DFT results

According to LDA on r²SCAN+rVV10 geometries, the 180° domain wall on (010) in polar orthorhombic (Pca21) Hf0.5Zr0.5O2 (with the tetragonal pattern reversed and the polar layers in register, which is locally Pbca, cations ordered in planes that alternate along c, at +2% biaxial strain across the polar axis) (remark: not checked against measurements) has a wall energy of -2.5 mJ/m² and a collective domain-wall motion barrier (one step, O crossing the cation plane) of 227.5 mJ/m².
At the scalar-relativistic r²SCAN level, a neutral Cu atom interacting with a neutral Bi atom in vacuum (energetically lowest electronic state obtained) shows a highest occupied one-electron energy level at an internuclear separation of 0.8 Å of -7.07 eV, a highest occupied one-electron energy level at an internuclear separation of 0.9 Å of -6.98 eV, a highest occupied one-electron energy level at an internuclear separation of 1 Å of -5.96 eV, a highest occupied one-electron energy level at an internuclear separation of 1.1 Å of -5.59 eV, a highest occupied one-electron energy level at an internuclear separation of 1.2 Å of -5.21 eV and a highest occupied one-electron energy level at an internuclear separation of 1.3 Å of -4.90 eV.
According to r²SCAN, migration of the Ru_Ti–V_Ti pair in hexagonal close-packed Ti (path: the lowest for long-range travel) has a migration energy of 0.73 eV.
According to optB88-vdW//rev-vdW-DF2, the reaction NH3* → NH2* + H* on Ru(0001) precovered with 1.3 chd per nm² (1.59 nm² cell, chd: 1,3-cyclohexadiene) (remark: the same calculation in rev-vdW-DF2 missed its lab check on clean surfaces' barriers; the search may have missed a lower arrangement of the layer; the clean surface's cell may differ in width) has a difference in gas-referenced transition-state energy between the covered and clean surfaces (covered − clean) of 0.12 eV.